{"formula": "Ba2Mg12Ge7", "sg": "P-6, #174", "xc": "HSE06", "net magnetic moment μ [μB/atom]": 0.00}
{"formula": "Cu3VO6", "sg": "Cmc21", "xc": "r²SCAN+U", "calculated band gap [eV]": 1.04}
{"formula": "Ba3Lu2Mg2Zn3O11", "sg": "F-43m, #216", "xc": "r2SCAN", "bulk modulus K [GPa]": 107}
{"formula": "Cu6HfWTe8", "sg": "F-43m, #216", "case": "temperature: 300", "xc": "Boltzmann equation in PET-MAD, on a structure that the potential relaxed and DFT didn't", "relative weight of the Wigner coherence term in κ_lat at 300 K (BTE with an ML interatomic potential) [%]": 1.94, "τ_4ph⁻¹/τ_tot⁻¹ for heat-carrying phonons at T = 300 K (machine-learned potential, Boltzmann equation) [%]": 8.2, "cutoff MFP giving half of the total lattice thermal conductivity at 300 K by the BTE with a machine-learned force field [nm]": 94.0, "lattice thermal conductivity along the a axis at 300 K from the Boltzmann transport equation with a machine learning interatomic potential [W m⁻¹ K⁻¹]": 4.04, "lattice thermal conductivity along the b axis at 300 K from the Boltzmann transport equation with a machine-learning potential [W m⁻¹ K⁻¹]": 4.04, "c-axis κ_lat at 300 K from Boltzmann transport with a machine-learned force field [W m⁻¹ K⁻¹]": 4.04}
{"formula": "Cu3TeS2", "sg": "Imm2, #44", "case": "(010)-oriented surface", "xc": "r2SCAN", "E_surf [J m-2]": 0.45}
{"formula": "Ta3W2Sb", "sg": "Pmm2, #25", "xc": "r²SCAN+rVV10", "bulk modulus K [GPa]": 233}
{"formula": "Mg8Ru5Os3B32", "sg": "Pm, #6", "case": "gap: HSE06, wavelength: 248, period: 100, width: 30, height: 150", "xc": "r²SCAN, with independent particles", "real part of the film's complex refractive index at 248 nm": 2.66, "film k at 248 nm": 2.10}
{"formula": "Si(SeO3)2", "sg": "Pa-3, #205", "xc": "r²SCAN+rVV10", "mass per unit volume [g/cm³]": 4.36, "energy relative to competing phases [meV atom⁻¹]": 2, "E_coh [eV atom⁻¹]": 4.55}